[r²SCAN+rVV10] tetragonal Na2CdSnS4 [I-4]: calculated band gap = 2.4 eV
[r²SCANh] Ba7W4O19 [C2/m]: calculated band gap = 4.1 eV